DFT results

Cd1 Hg2 Mn2 O5 (R3m, rhombohedral) by r2SCAN+rVV10 (remark: doubtful: it includes the strain energy of another functional's geometry) => E<sub>f</sub> -1.1 eV atom⁻¹
CuCrSe2 (R3m), at 5 GPa by PBEsol (remark: without LO-TO splitting) => top zone-centre optical mode 300 cm^-1
Co2 Ge2 Si1 (P-3m1, trigonal) by PBEsol => cell volume per atom 13 Å³ per atom
LiScCl4 (P2/m) by rVV10 => computed electronic band gap 2.8 eV
HfRu4VN6 (P3m1) by TPSS => density of states N(E) averaged over approximately E<sub>F</sub> ± 0.4 eV 0.509 states/eV per atom
barium oxide (P6<sub>3</sub>/mmc, hexagonal) by PBEsol => Hill shear modulus 14.65 GPa, Hill-averaged Young's modulus 40.78 GPa, elastic stiffness constant C<sub>11</sub> 77.14 GPa, elastic stiffness constant C<sub>12</sub> 67.62 GPa, elastic stiffness constant C<sub>13</sub> 40.37 GPa [experimental value: BaO (rock salt, Fm-3m): shear modulus 35.37 GPa (298 K, adiabatic, Hill average of single-crystal constants, ultrasonic pulse)]
Ag3 Ga2 In1 S6 (C2/m, monoclinic) by PBE0 => computed electronic band gap 2.6 eV
RbLiZnF6 (P312), -0.75% uniaxial strain along [0001] by LAK (remark: doubtful: the average over energy may be far from the value at the Fermi level itself, and can even change the other way) => density of states N(E) averaged over approximately E<sub>F</sub> ± 0.2 eV 1.129 states/eV per atom
Hf1 Pt3 Sc2 (Immm, orthorhombic) by SevenNet-l3i5 (machine-learned potential) => K<sub>0</sub> 149 GPa
Lu3 Ni2 Rh1 (P4/mmm, tetragonal), in the unit cell of Sc<sub>3</sub>RhNi<sub>2</sub> by SevenNet-l3i5 (machine-learned potential) => lowest zone-centre optic mode frequency (negative when imaginary) 56.76 cm^-1
Hf2CP (P63/mmc) by HISS+SOC => computed electronic band gap 0.0 eV
Al1 S3 Se1 W1 (Amm2, orthorhombic) by HSE06 => maximum zone-centre phonon frequency ω<sub>max</sub> of the modelled cell 460.8 cm^-1